{"compound": "single Ir atom adsorbed on clean InP(110)", "method": "HSE06//r2SCAN+rVV10", "remark": "the same calculation in r2SCAN+rVV10 missed its lab check on barriers; the adatom is metastable, as it's lower once it enters or rearranges the surface; it may sink or react before it hops; it lies within the top layers, so is no ordinary adatom", "ΔE_hop, second easiest direction [eV]": 0.900}